Computed values

At the r2SCAN+rVV10 level, indium monosulfide (R3m, rhombohedral) shows a rms displacement along one axis at 298 K (In) of 0.171 Å and a rms displacement along one axis at 298 K (S) of 0.112 Å.
According to r²SCAN, Ga3Ti2 (P4/m, tetragonal) has a rms displacement along one axis at 298 K (Ti) of 0.068 Å and a rms displacement along one axis at 298 K (Ga) of 0.077 Å.
According to r²SCAN, CaGaO4B (Ccc2, orthorhombic) has a rms displacement along one axis at 298 K (Ca) of 0.090 Å, a rms displacement along one axis at 298 K (Ga) of 0.083 Å, a rms displacement along one axis at 298 K (B) of 0.091 Å and a rms displacement along one axis at 298 K (O) of 0.106 Å.
At the r²SCAN level, SnAl4S7 (Pmn2_1, orthorhombic) shows a rms displacement along one axis at 298 K (Al) of 0.106 Å, a rms displacement along one axis at 298 K (Sn) of 0.137 Å and a rms displacement along one axis at 298 K (S) of 0.116 Å.
According to r²SCAN, PtYGe (Pnma, orthorhombic) has a rms displacement along one axis at 298 K (Y) of 0.078 Å, a rms displacement along one axis at 298 K (Pt) of 0.079 Å and a rms displacement along one axis at 298 K (Ge) of 0.079 Å.
According to r²SCAN, BiY3O7 (Cmcm, orthorhombic) has a rms displacement along one axis at 298 K (Y) of 0.071 Å, a rms displacement along one axis at 298 K (Bi) of 0.054 Å and a rms displacement along one axis at 298 K (O) of 0.085 Å.
At the r²SCAN level, hafnium (P6/mmm, hexagonal) shows a rms displacement along one axis at 298 K (Hf) of 0.072 Å.
According to r²SCAN, YVS3 (Pnma) has a rms displacement along one axis at 298 K (Y) of 0.093 Å, a rms displacement along one axis at 298 K (V) of 0.082 Å and a rms displacement along one axis at 298 K (S) of 0.087 Å.
According to r2SCAN+rVV10, ZrTeSe4 (P2/m, monoclinic) has a rms displacement along one axis at 298 K (Zr) of 0.114 Å, a rms displacement along one axis at 298 K (Te) of 0.130 Å and a rms displacement along one axis at 298 K (Se) of 0.105 Å.
According to r²SCAN, calcium nitride hydride (Fd-3m, cubic) has a rms displacement along one axis at 298 K (Ca) of 0.083 Å, a rms displacement along one axis at 298 K (N) of 0.085 Å and a rms displacement along one axis at 298 K (H) of 0.176 Å.
At the r²SCAN level, AlTaTi (P6_3/mmc, hexagonal) shows a rms displacement along one axis at 298 K (Ti) of 0.066 Å, a rms displacement along one axis at 298 K (Ta) of 0.057 Å and a rms displacement along one axis at 298 K (Al) of 0.070 Å.
At the r2SCAN+U level, CoLi6O4 (P4_2/nmc, tetragonal) shows a rms displacement along one axis at 298 K (Li) of 0.101 Å, a rms displacement along one axis at 298 K (Co) of 0.075 Å and a rms displacement along one axis at 298 K (O) of 0.079 Å.